DFT results

- Cl atom transfer from adsorbed SiCl2OH to the Si-terminated Mo3Si(110) surface, leaving SiClOH*: rev-vdW-DF2 (remark: not checked against measurements) ΔrE for separately adsorbed species 0.15 eV
- clean Ru(0001), reaction Ti(NMe2)4 → Ti(NMe2)3* + NMe2* (Ti(NMe2)4 = tetrakis(dimethylamido)titanium) at a full inhibitor layer of aniline (bound by aniline → C6H6N* + ½ H2; 1.9 per nm²), lateral cell area: 1.57 nm²: r2SCAN+rVV10 (remark: not checked against measurements) reaction energy with the products still adsorbed, referenced to the separated reactants -0.66 eV
- bare Cu(111), reaction FC6H4NH2 → C6H5FN* + H* (by N-H scission), 0.88 nm² cell: rev-vdW-DF2//r2SCAN+rVV10 (remark: not checked against measurements) energy of the adsorbed products relative to the separated reactants, with surface annealing -0.28 eV
- OH-terminated α-cristobalite SiO2(101) with 4.9 OH nm⁻² as single silanols, reaction O-AlMe(OiPr)* + NH2 → O-Al(OiPr)(CH2)* + NH3 (hydrogen abstraction by a radical; following O-H* + AlMe2(OiPr) → O-AlMe(OiPr)* + CH4; the grafted Al is bonded to one O and one OH of the surface), periodic cell with a 1.63 nm² cross section: RPBE//r2SCAN+rVV10 (remark: not checked against measurements) ΔE_rxn (separated reactants → separated products) -0.35 eV, energy change on going from infinitely separated reactants to surface-bound products, before any desorb -0.68 eV, E_des of the gas-phase product 0.33 eV